DFT results

Task: estimate the r2SCAN result for neutral antisite Zn on the Sn sublattice (ZnSn) in La-Zn-Sn compound La2Zn5Sn (space group P2_1/m, #11) (periodic cell with 32 atoms).
Answer: mean outward relaxation of the nearest neighbours around the defect -0.144 Å and largest atomic shift in the host crystal 0.190 Å

Q: What does HSE12 give for the (11-20) surface of CaYPt4In2 (space group P-6m2) (11.3 Å film) (remark: doubtful: it includes the strain energy of another functional's geometry)?
A: The surface energy γ is 1.16 J m⁻².

Q: What does r2SCAN give for a (0001) slab of Nb-Mo compound NbMo6 (space group R-3m, #166) (film 12.7 angstroms in thickness)?
A: The E_vac − EF is 4.00 eV.

Q: What does LDA+U give for MnSeF (space group P3m1)?
A: The magnetic moment is 1.36 μB per atom.